{"compound": "tetragonal AlV₂O₄", "space_group": "I4₁/amd", "method": "PBE", "remark": "doubtful", "mean density of states in a window of roughly ±0.4 eV centred on E_F [states/eV per atom]": 0.363}
{"compound": "R8 Ge", "space_group": "R-3", "system": "(10-10) surface, 9.4 Å film, hydrogen-capped", "method": "PBE", "film thickness t between the outermost non-hydrogen atom centers [angstrom]": 9.769, "shortest distance between non-H atoms [angstrom]": 2.450}
{"compound": "V2MnFe", "space_group": "P4/mmm", "system": "(110) surface, 4.0 Å film", "method": "r2SCAN", "remark": "doubtful", "mean density of states in a window of roughly ±0.2 eV centred on E_F [states/eV per atom]": 0.906}
{"compound": "monoclinic Ir₆Ru", "space_group": "C2/m", "system": "neutral point defect V_Ir (next to 9 Ir and 3 Ru), 28 atoms per supercell", "method": "PBEsol", "mean density of states in a window of roughly ±0.4 eV centred on E_F [states/eV per atom]": 0.957}
{"compound": "cubic ScN", "system": "(110)-oriented surface, film 9.5 angstroms in thickness", "method": "LDA", "electron affinity [eV]": 3.38}
{"compound": "tetragonal Ni₃Pt", "space_group": "P4/mmm", "system": "(110)-oriented surface, film 3.7 angstroms in thickness", "method": "PBEsol", "net spin moment [Bohr magnetons per atom]": 0.65}
{"compound": "SiP", "system": "sheet", "method": "PBEsol", "avg. NN distance r_NN [angstrom]": 2.267, "z_max − z_min of the atomic positions [angstrom]": 4.739, "mean bond length at the P site for 3-fold coordination [angstrom]": 2.275}
{"compound": "monoclinic MoZrHf₂C₄", "space_group": "C2/m", "system": "(010)-oriented surface, film 6.5 angstroms in thickness", "method": "PBEsol", "mean density of states in a window of roughly ±0.2 eV centred on E_F [states/eV per atom]": 0.405}